Computed values

compound	system	method	remark	passivation reaction energy (negative if exothermic) exchanging atoms with double hcp La and hcp Hf (Fermi level at mid-gap of monolayer WSe2) [eV]
O vacancy with 2 La in place of 2 Hf beside it near the interface of amorphous HfO2 on monolayer WSe2	2.0 Å into the a-HfO₂ from interface 1	HISS	one site in one model; the defect moves or rebonds away from this site; includes a wider rearrangement of the stack; a lower structure may be missing; a hybrid's energy for a metal is a doubtful reference; not checked against measurements	0.96